Simulation summary

Compound; Space group; System; Theory; Remark; Result; experiment
tetragonal MgHgGe₂As₄; I4̄, tetragonal; +2.4% [001] uniaxial strain, lateral dimensions fixed; DFT-PBEsol; -; "elastic strain energy 3.303 meV per atom; tension-positive uniaxial stress 1.758 GPa"; -
tetragonal ordered Mg₀.₅Hg₀.₅Se; I4̄2d, tetragonal; +2% uniaxial deformation along [001]; DFT (LDA); -; lowest ω_opt(Γ) (< 0 if imaginary) 19.20 cm-1; -
BeCu2GeSe4; I-4; -; DFT-PBEsol; -; E_form -0.37 eV/atom; -
RbFeF6; R-3m; -; B3LYP; -; "stiffness matrix element C44 4.65 GPa; largest on-site spin moment 2.537 μB; Poisson's ratio (Hill) 0.308; polycrystalline longitudinal sound velocity 2.580 km/s; transverse wave speed cT in a polycrystalline solid 1.359 km/s; Debye temperature ΘD from the average sound velocity 177.3 K"; -
rhombohedral Ca₄N₂BrI; R3̄m, rhombohedral; -; B3LYP+SOC; -; calculated smallest direct gap 3.659 eV; -
hexagonal Hf₂ScN; P6₃/mmc, hexagonal; -; PET-OMat-S (machine-learned potential); -; E_form -0.90 eV/atom; -
cubic ordered Hf₀.₂₅Ti₀.₇₅N; Pm3̄m, cubic; -; DFT-PBEsol; -; DOS within ~0.2 eV of EF 0.421 states/eV per atom; -
AgF2H; P63/mmc; +1.5% shear strain between [1-100] and [0001]; hybrid DFT (HSE06); -; calculated smallest direct gap 3.596 eV; -
trigonal TiTa₂V₃N₆; P3m1, trigonal; -; DFT (r2SCAN); doubtful; intrinsic resistivity at 300 K 47.0 uOhm cm; -
orthorhombic OsPt₅; Cmmm, orthorhombic; -; mBEEF; -; mean atomic volume 14.4 Å^3/atom; -
MgYPdAu; F-43m; -; PET-OMAD-S (machine-learned potential); without LO-TO splitting; highest optical phonon frequency at Γ 225 cm-1; -
AuAg2Sn; I-4m2; -; DFT (LDA); -; "DOS within ~0.2 eV of EF 0.242 states/eV per atom; average Fermi velocity 9.150 10⁵ m/s; polarization-averaged intraband plasma energy 6.064 eV; unscreened plasma energy in the basal plane 6.330 eV; intraband plasma frequency ωp (E ∥ c) 5.495 eV; mean ρ0 × λ over crystal directions 15.59 10⁻¹⁶ Ω m²"; -
orthorhombic W₄TiC₅; Amm2, orthorhombic; -; DFT (r2SCAN); -; mean atomic volume 10.5 Å^3/atom; -
orthorhombic SrAg₂SiS₄; I222, orthorhombic; -; PET-OMat-S (machine-learned potential); -; incompressibility 43 GPa; -
Pb4SnS4Se; R-3m; +1% biaxial strain in the (0001) plane; DFT (r2SCAN); without LO-TO splitting; highest optical phonon frequency at Γ 228 cm-1; -
CaMg2P2; P-3m1; -1.2% uniaxial strain along [0001]; DFT-PBEsol; -; mean atomic volume 21.0 Å^3/atom; -
orthorhombic AlGa₃N₂AsSb; Pmm2, orthorhombic; -; hybrid DFT (HSE06); -; E_form -0.09 eV/atom; -
orthorhombic PtAl; Pmmn, orthorhombic; -; DFT-PBEsol; -; "density ρ 12.52 g/cm^3; avg. NN distance rNN 2.564 Å; cell parameter a 2.837 Å; lattice parameter b 3.904 Å; cell length c 5.317 Å; ⟨dNN⟩ (Pt site, 12-fold coordination) 2.789 Å"; PtAl (P213): density = 12.8 g/cm³ (X-ray)
tetragonal Mo₃W₂Al; P4/mmm, tetragonal; -; WC; -; mean atomic volume 15.5 Å^3/atom; -
tetragonal Sr₂RhAuN; P4/mmm, tetragonal; -; PET-OMat-S (machine-learned potential); without LO-TO splitting; highest optical phonon frequency at Γ 738 cm-1; -
triclinic Au₂Al₂SeS₃; P1, triclinic; -; WC; doubtful: it includes the strain energy of another functional's geometry; E_form -0.65 eV/atom; -
hexagonal SrCu₂Al₃; P6/mmm, hexagonal; -; DFT (LDA); -; DOS within ~0.2 eV of EF 0.308 states/eV per atom; -
rhombohedral BaPdHgGa; R3m, rhombohedral; -; DFT-PBEsol; -; lowest ω_opt(Γ) (< 0 if imaginary) 66.20 cm-1; -
SrZnPdGe2; I-4m2; -; WC; -; mean atomic volume 19.6 Å^3/atom; -
tetragonal NiCuIn₄; P4/mmm, tetragonal; -; SevenNet-0 (machine-learned potential); -; "isotropic shear modulus μ (Hill approximation) 17.88 GPa; VRH Young's modulus 49.50 GPa; stiffness matrix element C11 92.01 GPa; stiffness matrix element C12 61.69 GPa; stiffness matrix element C13 59.26 GPa; stiffness matrix element C33 95.94 GPa"; -
monoclinic ZnAsS₃; C2/m, monoclinic; under biaxial strain of +1% in the (001) plane; r²SCAN+D3(BJ); -; mean atomic volume 21.0 Å^3/atom; -
Co4Si; I4/m; -1% uniaxial strain along [001]; hybrid DFT (HSE06); -; calculated band gap 0.00 eV; -
monoclinic lutetium tantalate (LuTaO₄); P2/c, monoclinic; +2.4% [010] uniaxial strain, lateral dimensions fixed; hybrid DFT (HSE06); -; calculated band gap 6.06 eV; -
rhombohedral CdGa₄P₄Se; R3m, rhombohedral; -1% uniaxial deformation along [0001]; DFT-PBEsol; -; "elastic strain energy 0.969 meV per atom; tension-positive uniaxial stress -1.444 GPa"; -
trigonal Ca₂MgO₃; P3̄m1, trigonal; -; N12; without LO-TO splitting; highest optical phonon frequency at Γ 566 cm-1; -
SbTeS2; P1; -; rVV10; without LO-TO splitting; highest optical phonon frequency at Γ 299 cm-1; -
monoclinic Rb₂TlInBr₄; P2/m, monoclinic; -; r²SCAN+rVV10+SOC; doubtful; directionally averaged hole effective mass (harmonic mean) 2.172 mₑ; -